Q: What does binary-encounter-Bethe (BEB) theory on G0W0 levels//ωB97X-D3(BJ) give for gaseous GaMe3(AsH3) (name: (arsine)trimethylgallium) (remark: not checked against measurements)?
A: The total EI cross section (10 eV) is 0.201 Å², the total EI cross section (12 eV) is 1.02 Å², the total EI cross section (15 eV) is 3.18 Å², the total EI cross section (20 eV) is 7.78 Å², the total EI cross section (30 eV) is 13.8 Å² and the total EI cross section (50 eV) is 18.2 Å².

Q: What does r²SCAN with half a core hole give for an O atom (neighbours Ga at 1.86 Å (which has 4 O), Ga at 1.95 Å (5 O), Ga at 1.97 Å (4 O)) in amorphous In-Ga-Zn oxide (In:Ga:Zn = 2:1:1) (defect-free, quenched sample 7, 1 eV broadening, energy scale calibrated to ZnO's measured peak) (remark: not checked against measurements; a learned potential made the glass)?
A: The σ_peak of the O K-edge absorption (single peak) is 1.28 Mb.

Task: estimate the HISS result for Mg on Ti's site in rutile TiO2 [P42/mnm] (net spin 1 μB at charge -1 and 0 μB at charge -2) (remark: one charge is never the lowest (negative U); depends on the cell's size; the host itself traps this carrier about as well; this method missed its lab check).
Answer: double acceptor level (−/2−) above E_v 0.87 eV and double acceptor level (−/2−) below E_c 3.29 eV

Task: estimate the result of a mean-field microkinetic model on r²SCAN+rVV10//rev-vdW-DF2 (worse than guessing on published processes) for Mo3Si grown by thermal ALD on Si-terminated Mo3Si(110) from Mo((CH3)3CN)2(N(CH3)2)2 and Si3H8 in sequence (doses: 10 Pa for 2 s then 100 Pa for 10 s, with 5 s purges) (remark: this model missed its lab check; growth from the precursor alone may be false; the model has no sink for the precursor's carbon, so any that stays limits growth; saturation is unsure, as dense layers rebuild the surface; no growth of Mo3Si, with solid Si3N4 favoured; that may be false, as this functional puts deposition too far uphill; not yet steady).
Answer: net per-cycle Si growth at 100 °C 0.017 atoms/nm²

Task: estimate the r2SCAN result for a Zn atom (bonded to 4 O at 1.95 to 2.00 Å) in amorphous indium zinc oxide with an atomic In:Zn ratio of 1:3 (defect-free, melt-quenched sample 6) (remark: such values missed their lab check; a learned potential made the glass).
Answer: ⁶⁷Zn quadrupolar coupling constant C_Q 24.1 MHz and EFG asymmetry parameter η 0.51

Q: What does HSE06 give for a Cl-for-S substitution in 2H-MoS2 [P6_3/mmc] (total magnetization (μB): 0 for q = +1, 1 for q = 0) (remark: such values missed their lab check)?
A: The reorganization energy in charge state +1, from the optimized geometry of charge state 0 is 0.32 eV, the S_HR in charge state +1, from the geometry of charge state 0 is 9.8, the effective vibrational energy ħΩ of the charge +1 state along the +1/0 configuration coordinate is 32 meV, the reorganization energy in charge state 0, from the optimized geometry of charge state +1 is 0.15 eV, the S_HR in charge state 0, from the geometry of charge state +1 is 7.6 and the effective vibrational energy ħΩ of the charge 0 state along the +1/0 configuration coordinate is 19 meV.

Q: What does PBE0-D3(BJ) on r²SCAN+rVV10 geometries give for the reaction Se-Se + H2O → Se-OH + H-Se of one molecule with one Se-Se bond in glassy As2Se3 (minimum encountered when sampling such bonds) (remark: barely checked against measurements; a learned potential made the glass; probably about 0.2 eV too low, to judge by coupled cluster on molecules)?
A: The transition state energy E_TS (referenced to the free gas and pristine glass) is 1.22 eV.

Task: estimate the r²SCAN+rVV10 result for w-ZnO with 4.17% Y and 2.08% compensating vacancies on the cation sublattice (unstressed, one Zn45Y2O48 SQS, +P to −P along the lowest unconstrained path located, 48 f.u. switched).
Answer: transition-state volume per cation 24.02 Å³, lattice parameter ratio c/a of the transition-state structure 1.591 and calculated bandgap energy (at the transition state) 1.4 eV

Q: What does DD-r²SCAN give for Be on Ga's site in β-Ga2O3 [C2/m] (on the Ga site with 4 O neighbours at a mean 1.84 Å, net spin 1 μB at charge 0 and 0 μB at charge -1) (remark: such values missed their lab check)?
A: The emission bandwidth at 0 K for electron capture by a center of charge 0 is 0.62 eV.

Task: estimate the r2SCAN result for diffusion of the pair of substitutional Si and a vacancy on Al sites along the coincidence interface of Al3Sc(111) with Ta-terminated WC-type TaN(0001) (1:4 supercell match, relative rotation 0°, with the strain (-1.6% and -1.6%) applied to TaN) (remark: this method missed its lab check; an idealized interface).
Answer: diffusion barrier along [10-1] 1.29 eV, diffusion barrier along [-12-1] 1.29 eV, lowest-direction migration energy relative to bulk 0.12 eV and migration barrier in the easiest direction minus the bulk's, plus the segregation energy 0.06 eV

Q: What does r2SCAN give for Bi diffusion by exchange with a vacancy in NbN [P-6m2] (replacing nitrogen, with a nitrogen-site vacancy as its partner) (remark: this method missed its lab check; an upper bound)?
A: The activation energy of diffusion at a fixed vacancy concentration is 3.69 eV.

Task: estimate the HSE06-D3(BJ)//r²SCAN+rVV10 result for the reaction O-H* + InMe3 → O-InMe2* + CH4 (first ligand exchange) on α-quartz SiO2(0001) terminated by geminal silanols at 9.7 per nm² (1.44 nm² simulation cell) (remark: not checked against measurements).
Answer: binding energy before reaction (negative if bound) -0.73 eV, overall reaction energy, from separated reactants to separated products -1.95 eV, energy of the adsorbed products relative to the separated reactants, before desorption -2.12 eV and ΔE_des of the gaseous product 0.17 eV

Task: estimate the r²SCAN-D4//ωB97X-D3(BJ) result for gaseous MoO2H(iPr-amd) (name: (N,N'-diisopropylacetamidinato)hydridodioxomolybdenum) (remark: not checked against measurements).
Answer: vertical IP 8.18 eV, ionization energy (adiabatic, cation rearranged) 6.31 eV, adiabatic electron affinity E_ea 0.97 eV and anion VDE 2.05 eV

Q: What does BEEF-vdW on rescaled rev-vdW-DF2 geometries give for atomic silicon incorporated interstitially just below the (110)-oriented Nb surface (Si coverage of 1.6 atoms/nm², most favorable site 2.15 to 4.3 Å beneath the surface) (remark: the same calculation in rev-vdW-DF2 missed its lab check on pure metals; metastable, as a structure with a displaced host atom lies lower)?
A: The absorption energy (Si taken from solid Si, negative if exothermic) is 1.84 eV and the energy relative to adsorbed Si is 2.25 eV.

Task: estimate the r2SCAN result for an O atom (bonded to 1 In and 2 Ga; 2.40 Å from the defect) at interstitial H (charge -1; as a hydroxyl; nearest metals Ga at 2.6 Å, In at 2.6 Å, In at 2.6 Å, Ga at 3.1 Å and In at 3.2 Å) in amorphous indium gallium oxide with an atomic In:Ga ratio of 1:1 (remark: such values missed their lab check; a learned potential made the glass; it may ionize in a larger cell; metals trap two of the electrons, and in HSE06 such forms are almost never as stable as charge +1; includes a lasting rearrangement of the glass).
Answer: electric quadrupole coupling constant C_Q of the O-17 nucleus 5.22 MHz and EFG asymmetry parameter η 0.19

Task: estimate the r2SCAN result for a Re-for-Zn substitution in MgZn3Se4 [P-43m] (alloy with an ordered atomic arrangement) (remark: the spin is unsure).
Answer: unpaired-electron count n_unp at a net charge of +3 2, unpaired-electron count n_unp at a net charge of +2 1, unpaired-electron count n_unp at a net charge of 0 1, unpaired-electron count n_unp at a net charge of -1 4, on-site magnetic moment of Re in the +3 charge state, integrated over the PAW sphere 1.41 μB and on-site magnetic moment of Re in the +2 charge state, integrated over the PAW sphere 0.76 μB

Q: What does PBEsol give for Ag-for-Si substitution at the (011) twin boundary of MnP-structure NiSi (solute concentration per unit boundary area: 1.51 nm⁻²) (remark: not checked against measurements; the solute's site lies off the boundary plane)?
A: The energy of segregation from the same kind of site in bulk NiSi to the most stable site (negative if bound) is 0.09 eV.

Q: What does HSE06 ΔSCF on r²SCAN+rVV10 geometries give for a C atom (in C16H41HfN4; bonded to 2 H, N and C; C-N 1.47 Å, C-C 1.52 Å; one of 5 alike) of reacted Hf(NEt2)4 (turned into C16H41HfN4 (with H from the slab, on O)) on hydroxylated monoclinic HfO2(-111) surface (2.3 terminal OH/nm², 2.3 bridging OH/nm²) (adsorption density 0.57 nm⁻²) (remark: not checked against measurements; other products may be lower)?
A: The core-level C 1s binding-energy shift (relative to C bonded to 2 H, N and C in gaseous Hf(NEt2)4, a mean over 8 such atoms) is -0.46 eV.

Task: estimate the RPBE//rev-vdW-DF2 result for the reaction CHCHCHCHCC* → CCHCHCHCC* + H* on Rh(100) (remark: not checked against measurements).
Answer: surface reaction energy ΔE, each adsorbate in its own cell -0.23 eV

Task: estimate the r²SCAN molecular dynamics result for one impact of a neutral 5 eV O atom on reconstructed, unterminated β-Si3N4(0001) slab (normal incidence, aimed 0.1 Å from the highest Si atom, along a line passing 0.10 Å from Si 0.6 Å below the top and 1.66 Å from N at the top, slab at 0 K) (remark: one trajectory, not a mean).
Answer: largest depth attained by O along the inward normal from the uppermost host atom (negative above it) -0.56 Å, r_min(projectile–N) over the trajectory 1.34 Å and r_min(projectile–Si) over the trajectory 1.28 Å

Q: What does rev-vdW-DF2//r²SCAN+rVV10 give for the etch step (*Si)2(*SiH)Si• + CH2F2(g) → (*Si)2(*SiH)SiF + CH2F(g) (the dangling bond taking F from CH2F2) on Si(100)-(2×1), with one H on each dimer atom (1.18 nm² cell) (remark: r2SCAN+rVV10 missed its lab check on barriers; semilocal DFT tends to lower or remove radicals' barriers)?
A: The E(TS) − E(adsorbed reactants) is 0.81 eV, the E_TS (relative to separated reactants) is 0.62 eV, the reverse activation barrier with respect to the adsorbed final state is 1.32 eV and the overall energy barrier (largest increase from any state to a subsequent one, including desorption) is 0.81 eV.

Task: estimate the LAK ΔSCF on r²SCAN geometries result for an O atom (neighbours In at 2.06 Å (which has 4 O), In at 2.13 Å (6 O), In at 2.13 Å (6 O), In at 2.46 Å (6 O)) in amorphous indium zinc oxide with an atomic In:Zn ratio of 5:1 (defect-free, melt-quenched sample 5) (remark: not checked against measurements; a learned potential made the glass).
Answer: core-electron binding energy shift ΔCEBE of O 1s from the O mean in the defect-free film 0.05 eV

Task: estimate the LC-ωPBE-D3(BJ)/SMD//B3LYP-D4 result for the Si-Si bond-breaking attack of HF2⁻(aq) on the Si(OH)3-SiH2F cluster model of silicon (1 M etchant, 3 more waters treated explicitly, associative channel) (remark: this method missed its lab check).
Answer: Gibbs free energy of the reactant complex relative to the separated reactants at 25 °C 14.7 kJ mol⁻¹, ΔG‡(TS1) vs. separated reactants (Si–F formation, 25 °C) 46.5 kJ mol⁻¹, free-energy difference at 25 °C (first intermediate, an adduct, minus separated reactants) 26.0 kJ mol⁻¹, free energy of the second transition state (Si–Si bond breaking) with respect to the isolated reactants at 25 °C 80.0 kJ mol⁻¹, Gibbs energy of the 2nd intermediate with respect to the infinitely separated reactants at 25 °C (bond ruptured, new group attached to the centre) 52.2 kJ mol⁻¹ and relative Gibbs energy of the third transition state (hydrogen transfer, 25 °C, separated reactants = 0) 50.8 kJ mol⁻¹

Task: estimate the r2SCAN result for H diffusion along the coincidence interface of Ir(111) with Ta-terminated WC-type TaN(0001) (16:13 supercell match, relative rotation 13.9°, with the strain (2.7% and 2.7%) applied to TaN) (remark: this method missed its lab check; an idealized interface).
Answer: diffusion activation energy along [-101], including any defect formation 1.25 eV, diffusion activation energy along [1-21], including any defect formation 1.25 eV, activation energy in the easiest direction minus the bulk value 0.94 eV and Q_gb − Q_v + E_seg (minimum over directions, E_seg < 0 for segregation) -0.38 eV

Task: estimate the PBEsol on HSE06 geometries result for a complex of a Ca-for-Zr substitution and a Cl-for-O substitution in monoclinic ZrO2 [P2_1/c] (charge 0, spin 1/2, on the O site with 3 Zr at a mean 2.09 Å, about C1 symmetry, nucleus: Zr with 7 O at 2.07 to 2.29 Å and 1 Cl at 2.87 Å, 2.13 Å from the atom with the most spin) (remark: this charge is never the stable one; the isotropic part lacks core polarization).
Answer: ⁹¹Zr anisotropic hyperfine coupling constant b (A∥ = a + 2b) -0.29 MHz

Task: estimate the r2SCAN result for RuSi [Pm-3m] (tensile loading in the [221] direction, uniaxial stress state) (remark: past the first instability in r2SCAN).
Answer: volume strain ε_V in tension at ε = 7.5% 3.0 %, volume strain ε_V in tension at ε = 10% 4.1 %, volume strain ε_V in tension at ε = 12.5% 5.3 %, volume strain ε_V in tension at ε = 15% 6.4 %, volume strain ε_V in tension at ε = 17.5% 7.5 % and volume strain ε_V in tension at ε = 20% 8.6 %

Q: What does r²SCAN+rVV10 give for the reaction H2S → SH* + H* (dissociative adsorption) on MgO(100) clean surface (1.41 nm² simulation cell) (remark: not checked against measurements)?
A: The binding energy before reaction (negative if bound) is -0.39 eV and the overall reaction energy, from the separated reactants to the product is -0.65 eV.

Task: estimate the result of a mean-field microkinetic model on optB88-vdW//rev-vdW-DF2 (worse than guessing on published processes) for thermal atomic layer deposition of iridium on the Ir(111) surface from Ir(Me-amd)(CO)2 and B2H6 (doses: 10 Pa for 2 s then 100 Pa for 10 s, with 5 s purges, Me-amd: N,N'-dimethylacetamidinate) (remark: this model missed its lab check; the model has no sink for the precursor's carbon, so any that stays limits growth; saturation is unsure, as dense layers rebuild the surface; no growth of Ir, with solid BN favoured; that may be false, as this functional puts deposition too far uphill; not yet steady).
Answer: net per-cycle Ir growth at 100 °C 0.052 atoms/nm²

Task: estimate the r2SCAN result for a complex of a Hf-for-Al substitution and a vacancy on the Al sublattice in corundum (Al2O3) (charge -2, atom: O with 3 Al at 1.75 to 1.84 Å, 2.1 Å from the defect).
Answer: QTAIM atomic charge of O in the ground state -1.64 e and Δq_Bader(O) relative to the pristine bulk 0.03 e

Task: estimate the HSE06 result for a Hf atom (bonded to 5 O at 1.89 to 2.25 Å and 1 H at 2.01 Å; bonded to the added H; 1.2 Å into the monoclinic HfO2 from the interface) at interstitial H (charge -1; 0.4 Å into the monoclinic HfO2 from the interface) in a stack of monoclinic HfO2(001) on amorphous SiO2 (remark: one small model of the interface).
Answer: ground-state IAO charge of Hf 1.52 e

Q: What does ωB97X-D3(BJ) give for the addition channel of the gas-phase MoO2Br2 + HCOOH reaction leading to MoO(HCOO)(OH)Br2?
A: The entropy of activation at 298 K with respect to the free reactants (singlet channel, 1 bar standard state) is -182.4 J/(mol K) and the change in zero-point energy on going from the free reactants to the singlet transition state is 1.5 kJ mol⁻¹.

Task: estimate the PBEsol on r²SCAN geometries result for substitutional hafnium on an tantalum site in a-Ta50C25N25 (mean of the per-site values) (remark: not checked against measurements; a learned potential made the glass).
Answer: E_f of the substitutional defect relative to bulk Hf and bulk Ta -0.51 eV